Calculated properties

r2SCAN predicts that Rb₂LaClF₄ [P4/mmm] has a theoretical bandgap of 5.77 eV. PBE gives Cs4RbAu5 [P4/m] a crystallographic density Dx of 6.53 g/cm3, an E_compound − E_competing phases of 16 meV per atom and an E_coh per atom of 2.20 eV/atom. r2SCAN gives sodium mercury fluoride (Na₂Hg₃F₁₂) [C2/m] a formation energy of -1.60 eV/atom. r2SCAN+U gives magnesium iron oxide (Mg₄FeO₅) [Cm] a formation energy of -2.69 eV/atom. r2SCAN gives RbOH (rubidium hydroxide) [P4mm] a theoretical bandgap of 4.44 eV. r2SCAN+U gives nickel manganese rhodium oxide (NiMnRh₂O₆) [R3] a theoretical smallest direct gap of 1.04 eV. r2SCAN gives ZnGeN₂ (zinc germanium dinitride) [P4̄2c] (species: H2O, start: crystal) (remark: the crystal is unstable) an energy release (−ΔE) on reactive uptake of H₂O of 0.94 eV per molecule. HSEsol gives ordered Ba₀.₅Sr₀.₅I₂ [P2/m] a theoretical bandgap of 4.52 eV.